Calculated properties

## zinc(II) oxide, vacancy–silver complex (V_O–Ag_Zn), spin state with total moment 1 μB for defect charge +2 and 0 μB for defect charge +1
HSE06 + one-dimensional multiphonon theory results
remark: one vibration describes it poorly; such values missed their lab check badly, and real capture can be far faster
direct multiphonon capture cross-section at 300 K (hole capture at charge +1): 7.6e-20 cm²
direct multiphonon capture cross-section at 150 K (hole capture at charge +1): 3.9e-22 cm²
direct multiphonon capture cross-section at 450 K (hole capture at charge +1): 6.5e-19 cm²
direct multiphonon capture coefficient at 300 K (hole capture at charge +1): 6.8e-13 cm³/s
activation energy of the capture cross-section near 300 K (hole capture at charge +1): 0.16 eV